| formula | space group | theory | result |
|---|---|---|---|
| (11-22) Al1 Ge1 P1 surface | P3m1 | r2SCAN+rVV10 | E_surf 1.2 J m-2 |
| Fe4 Pt5 Zn1 | P4/mmm | r²SCAN | mass density 15.05 g cm⁻³; formation energy with respect to competing phases 4 meV per atom; atomization energy per atom 5.25 eV atom⁻¹; DOS at E_F 0.54 per eV per atom |
| Cu4ZrS4 | I-42m | HSE | theoretical bandgap energy 2.8 eV |
| Gd7 Ni8 O16 Sb1 | P-1 | r²SCAN | rigidity modulus 21 GPa; elastic modulus 60 GPa |